First-principles data

## interstitial O near the interface of amorphous Al2O3 on bixbyite In2O3(001), 0.0 Å into the amorphous Al2O3 from interface 2, bonded to 2 Al + 1 O at charge +2, bonded to 4 In at charge -2
HSE06 results
remark: one site in one model; this method missed its lab check
isotropic 17O hyperfine parameter at the most spin-polarized atom in charge state +1: -59.4 MHz

## NH$_{3}$-facilitated reaction of water with SiH$_{2}$(OH)-SiH$_{3}$ (a silicon cluster model) that breaks the Si–Si bond in aqueous solution, 3 additional explicit water molecules, 1 M etchant, associative mechanism
ωB97M-V/SMD//B3LYP-D4 results
remark: this method missed its lab check
electronic energy of the pre-reaction complex with respect to the separated reactants: -40.4 kJ mol⁻¹
ΔE$_{elec}$ of TS1 (Si–O formation, H transfer) vs. separated reactants: -5.7 kJ mol⁻¹
electronic energy ΔE of the first intermediate (an adduct) with the separated reactants as zero: -19.9 kJ mol⁻¹
electronic energy of TS2 (Si–Si bond cleavage) relative to separated reactants: -7.7 kJ mol⁻¹
electronic energy of IM2 (bond cleaved, new group attached to the centre) with respect to the isolated reactants: -34.8 kJ mol⁻¹
electronic energy of the third transition state (hydrogen transfer) with respect to the separated reactants: -25.0 kJ mol⁻¹

## reaction Ru(chd)(CO)3* → Ru(cyclo[CH2CHCHCHCHCH])(CO)3* + H* on Ru(10-15), chd: 1,3-cyclohexadiene
optB88-vdW//rev-vdW-DF2 results
remark: this method puts whole depositions too far uphill; an adsorbate's ring lies on the surface, and has nearly left its metal
reaction energy with each species adsorbed separately: -0.70 eV

## bixbyite diindium trioxide, nearest-neighbor Mo$_\text{In}$–V$_\text{In}$ pair, 6-fold O-coordinated In site (mean distance 2.19 Å) and 6-fold O-coordinated In site (mean distance 2.19 Å), total magnetic moment 0 μB for q = +2 and 1 μB for q = +1, metastable configuration for q = +1
r2SCAN results
remark: one charge is never the lowest (negative U)
mass-weighted lattice relaxation ΔQ between the +2 and +1 charge states: 2.21 amu^½ Å
largest atom displacement on changing charge state, +2/+1: 0.24 Å

## hydrogenated amorphous silicon carbonitride (SiCN:H) with 21% H (modelled as Si46N32C26H28), reaction Si-H + H2 → Si-H + H2 of one molecule with one Si-H bond, at one 1.49 Å bond picked as typical, with the attacked Si bonded to 1 H, 1 N and 2 C, and the leaving H to 1 Si
r2SCAN on r2SCAN+rVV10 geometries results
remark: the same calculation in r2SCAN+rVV10 missed its lab check on reaction energies; the glass is a bond-switching model; this glass's gap and easiest reactions may be those of defects; an exchange, so it measures only a rearrangement of the glass
E$_{products}$ − E$_{reactants}$ (free molecule and empty glass as reactants, byproduct removed to the gas phase): 0.00 eV

## 0.25 ML O(fcc)/Ir(111)-(2×2), B atom (bonded to 3 C, and to O of the surface) of intact adsorbed BMe3, 0.98 nm⁻² coverage
RPBE ΔSCF on r2SCAN+rVV10 geometries results
remark: not checked against measurements
core-level B 1s binding-energy shift (relative to B bonded to 3 C in gaseous BMe3, after adding the adsorbate-free surface's work function): -2.76 eV

## V_O in amorphous In-Ti-O (In:Ti = 5:1 at. ratio), 7-site average, 3 In around the O site, Fermi level at the CBM, chemical potential from ½O$_{2}$
HSE06 results
remark: a learned potential made the glass; not checked against measurements; single trapped electrons weren't searched, and may be lower in hybrids
E$_{form}$, charge state +2: 2.85 eV

## 2H-aluminium nitride, nearest-neighbor O$_\text{N}$–S$_\text{N}$ pair, charge +1, spin 1/2, about C1 symmetry, nucleus: N with 4 Al at 1.86 to 1.89 Å, 3.29 Å from the atom with the most spin
DD-PBE0 on HSE06 geometries results
remark: this charge is never the stable one
isotropic hyperfine parameter A$_{iso}$ of ¹⁴N: 29.5 MHz
dipolar hyperfine coupling T of ¹⁴N (A∥ = A$_{iso}$ + 2T): 2.68 MHz
¹⁴N quadrupole coupling constant e²qQ/h: -0.21 MHz
spin density integrated over the atom's Voronoi cell: 0.065 electrons